Computed values

Task: estimate the RPBE//rev-vdW-DF2 result for the reaction Mo(CH2CHCH2)Cp(CO)2* → MoCp(CO)2* + CH2CHCH2* on Mo(321) precovered with 1.8 CH2CHCH2 per nm² (surface cell area 1.67 nm²) (remark: the barrier may be far too high, as the path may not begin at the reactant's lowest pose; the layer rearranges into a higher form than its reference, and a lower one may exist; the search may have missed a lower arrangement of the layer; the saddle is mainly another motion than the bond's breaking).
Answer: TS energy vs. gas-phase reactant -0.61 eV

Q: What does optB88-vdW//rev-vdW-DF2 give for the elementary step H₂O* → OH* + H* on CH₃-covered Ru(0001) with 6.9 preadsorbed CH₃ per nm² (surface cell area 1.02 nm²) (remark: the same calculation in rev-vdW-DF2 missed its lab check on clean surfaces' barriers; any barrier to entering the layer is left out)?
A: The TS energy vs. gas-phase reactant is 0.17 eV.